First-principles data

| formula | space group | theory | result | experiment |
|---|---|---|---|---|
| CaPb2OsO6 | P2_1/c | r2SCAN+rVV10 | mass per unit volume 8.96 g/cm^3; cohesive energy 5.12 eV atom⁻¹; N(E_F) 0.202 per eV per atom | - |
| Cs2TlNiO4 | I-4 | r2SCAN+U | mass per unit volume 6.23 g/cm^3; ΔE vs. competing phases 70 meV per atom | - |
| Li3FeF6 | C2 | r2SCAN+U | mass per unit volume 2.98 g/cm^3 | - |
| CsKVF7 | Pmmn | r2SCAN+U | mass per unit volume 3.44 g/cm^3; ΔE vs. competing phases 31 meV per atom | - |
| MnScF6 | P4/m | r2SCAN+U | mass per unit volume 3.02 g/cm^3; ΔE vs. competing phases 42 meV per atom | - |
| MnPtTe3 | P-3m1 | r2SCAN+rVV10 | mass per unit volume 7.85 g/cm^3; ΔE vs. competing phases 57 meV per atom; cohesive energy 3.84 eV atom⁻¹; N(E_F) 0.22 per eV per atom | - |
| Mn6Si5 | Ibam | r2SCAN meta-GGA | mass per unit volume 5.76 g/cm^3; ΔE vs. competing phases 8 meV per atom; cohesive energy 4.22 eV atom⁻¹; N(E_F) 0.31 per eV per atom | - |
| MnO2 | Pbcn | r2SCAN+U+rVV10 | mass per unit volume 5.32 g/cm^3; ΔE vs. competing phases 16 meV per atom | MnO2 (pyrolusite, P42/mnm): density = 5.203 g/cm³ (from unit cell) |
| Sr2RhO4 | I4/mmm | r2SCAN meta-GGA | mass per unit volume 5.94 g/cm^3; ΔE vs. competing phases 12 meV per atom; cohesive energy 5.12 eV atom⁻¹; N(E_F) 0.29 per eV per atom | - |
| MnSb2Se4 | C2/m | r2SCAN meta-GGA | mass per unit volume 5.31 g/cm^3; ΔE vs. competing phases -4 meV per atom; cohesive energy 3.11 eV atom⁻¹ | - |
| CsTl4BrF4 | P4mm | r2SCAN+rVV10 | mass per unit volume 7.70 g/cm^3; ΔE vs. competing phases 107 meV per atom; cohesive energy 3.34 eV atom⁻¹ | - |
| PtCd3Zn | P2_13 | r2SCAN+rVV10 | mass per unit volume 11.35 g/cm^3; ΔE vs. competing phases -4 meV per atom; cohesive energy 2.64 eV atom⁻¹; N(E_F) 0.20 per eV per atom | - |
| Sr2CaSnSe4 | Cm | r2SCAN meta-GGA | mass per unit volume 4.61 g/cm^3; cohesive energy 4.25 eV atom⁻¹ | - |
| CuB9N9I | P3 | r2SCAN+rVV10 | mass per unit volume 3.12 g/cm^3; ΔE vs. competing phases 18 meV per atom; cohesive energy 6.54 eV atom⁻¹ | - |
| La2NiOsI | P-6m2 | r2SCAN meta-GGA | mass per unit volume 7.95 g/cm^3; cohesive energy 5.12 eV atom⁻¹; N(E_F) 0.70 per eV per atom | - |
| Ni5O8 | C2/m | r2SCAN meta-GGA | mass per unit volume 5.77 g/cm^3; cohesive energy 4.56 eV atom⁻¹ | - |
| Ac2MnSiO6 | Fm-3m | r2SCAN meta-GGA | mass per unit volume 8.69 g/cm^3; ΔE vs. competing phases 73 meV per atom; cohesive energy 6.38 eV atom⁻¹ | - |
| NaSr3TaAs4 | R3m | DFT (PBE) | mass per unit volume 4.72 g/cm^3; ΔE vs. competing phases 111 meV per atom; cohesive energy 3.67 eV atom⁻¹ | - |
| Lu2Rh9B6 | P6/mmm | r2SCAN meta-GGA | mass per unit volume 9.84 g/cm^3; ΔE vs. competing phases 1 meV per atom; cohesive energy 6.25 eV atom⁻¹; N(E_F) 0.17 per eV per atom | - |
| HoMnC2 | Amm2 | r2SCAN meta-GGA | mass per unit volume 8.10 g/cm^3; ΔE vs. competing phases -13 meV per atom; N(E_F) 0.31 per eV per atom | - |
| 2H-BaNiO3 | P63/mmc | PBE+U | mass per unit volume 5.95 g/cm^3 | - |
| MnB4 | Pnnm | r2SCAN meta-GGA | mass per unit volume 4.53 g/cm^3; ΔE vs. competing phases -48 meV per atom; cohesive energy 5.83 eV atom⁻¹; N(E_F) 0.05 per eV per atom | MnB4 (monoclinic): density = 4.45 g/cm³ (theoretical density from lattice) |
| Tl4NiOF4 | P4/nmm | r2SCAN+U | mass per unit volume 8.08 g/cm^3; ΔE vs. competing phases 85 meV per atom | - |
| Tb4Nb2O11 | Cm | DFT (PBE) | mass per unit volume 7.43 g/cm^3; ΔE vs. competing phases 46 meV per atom | - |